First-principles data

* V_N–H complex near the Al2O3/GaN(0001) interface, 0.9 Å into the GaN from interface 2, the N face, (000-1), of GaN against Al2O3: r2SCAN meta-GGA (remark: one site in one model; a metastable level in HSE06; the same calculation in HSE06 missed its lab check) (+1/0) charge transition level above the VBM of GaN 1.82 eV
* nitrogen dangling bond with three Ga neighbours plus an added F atom, near the interface of an Al2SiO5 on GaN(0001) stack, 1.2 Å into the GaN from interface 2, the N face, (000-1), of GaN against Al2SiO5: HISS (remark: one site in one model; a metastable level in HSE06; a lower structure may be missing; the carrier is trapped on other atoms nearby; the same calculation in HSE06 missed its lab check) (+2/+1) charge transition level above the VBM of GaN 0.18 eV, (+1/0) charge transition level above the VBM of GaN 1.22 eV